DFT results

compound; symmetry; system; functional; result
NbMoCN; P3m1; -; GGA-PBEsol; "density of states N(E) averaged over approximately EF ± 0.2 eV 0.294 states/eV per atom; average electron speed at the Fermi level 3.435 10⁵ m/s"
VSn3S8; -; sheet; DFT-LDA; "density of states N(E) averaged over approximately EF ± 0.2 eV 0.380 states/eV per atom; degree of spin polarisation around EF 72.26 %; largest local spin magnetic moment μ_spin 0.709 μB"
hexagonal silicon carbide; No. 194; -; PBEsol+D3(BJ); "density of states N(E) averaged over approximately EF ± 0.2 eV 0.113 states/eV per atom; ΔE relative to P63mc 652.0 meV per atom"
hexagonal AgLi2P; No. 194; -; GGA-PBEsol; density of states N(E) averaged over approximately EF ± 0.2 eV 0.072 states/eV per atom